Calculated properties

Compound & Space group & Case & Method & Typical Cu–Cu nearest-neighbor distance [Å] & Typical distance d(Cu–Al) to the closest Al atom [Å] & Typical Al–Al nearest-neighbor distance [Å] \\
\hline
Al & Fm-3m & randomly placed Cu atoms on Al sites, 25.0 per 100 lattice sites & GGA-PBEsol & 2.73 & 2.61 & 2.70 \\